Computed values

Q: What does r2SCAN give for a solid solution of silver in iridium at a temperature of 850 K?
A: The ΔG_seg (bulk → GB) is -0.625 eV, the most negative segregation energy is -1.073 eV and the excess volume per solute atom is 2.342 Å³.

Q: What does r2SCAN give for the Sn impurity in HCP Co at T = 700 K?
A: The ΔG_seg (bulk → GB) is -0.324 eV, the most negative segregation energy is -0.574 eV and the excess volume per solute atom is 9.268 Å³.

Q: What does r2SCAN give for a solid solution of bismuth in molybdenum at a temperature of 450 K?
A: The ΔG_seg (bulk → GB) is -1.650 eV, the most negative segregation energy is -1.956 eV and the excess volume per solute atom is 6.992 Å³.

Task: estimate the r2SCAN result for a solid solution of germanium in aluminum at a temperature of 850 K.
Answer: ΔG_seg (bulk → GB) -0.375 eV, most negative segregation energy -0.427 eV and excess volume per solute atom 1.991 Å³

Task: estimate the r2SCAN result for the Si impurity in HCP Co at T = 850 K.
Answer: ΔG_seg (bulk → GB) -0.260 eV, most negative segregation energy -0.165 eV and excess volume per solute atom 0.258 Å³

Q: What does r2SCAN give for a solid solution of aluminum in tantalum at a temperature of 800 K?
A: The ΔG_seg (bulk → GB) is -0.696 eV, the most negative segregation energy is -0.896 eV and the excess volume per solute atom is -2.120 Å³.

Task: estimate the r2SCAN result for a solid solution of chromium in tungsten at a temperature of 500 K.
Answer: ΔG_seg (bulk → GB) -0.612 eV, most negative segregation energy -0.656 eV and excess volume per solute atom -3.811 Å³

Q: What does r2SCAN give for a solid solution of technetium in silver at a temperature of 550 K?
A: The ΔG_seg (bulk → GB) is -0.055 eV, the most negative segregation energy is -0.057 eV and the excess volume per solute atom is -0.442 Å³.

Task: estimate the r2SCAN result for Au in Al at 750 K.
Answer: ΔG_seg (bulk → GB) -0.472 eV, most negative segregation energy -0.527 eV and excess volume per solute atom 0.616 Å³

Q: What does r2SCAN give for a solid solution of lead in aluminum at a temperature of 800 K?
A: The ΔG_seg (bulk → GB) is -0.914 eV, the most negative segregation energy is -1.320 eV and the excess volume per solute atom is 16.913 Å³.

Q: What does r2SCAN give for a solid solution of yttrium in cobalt at a temperature of 450 K?
A: The ΔG_seg (bulk → GB) is -2.445 eV, the most negative segregation energy is -2.941 eV and the excess volume per solute atom is 13.940 Å³.

Q: What does r2SCAN give for Pt in Ir at 450 K?
A: The ΔG_seg (bulk → GB) is -0.309 eV, the most negative segregation energy is -0.493 eV and the excess volume per solute atom is 1.042 Å³.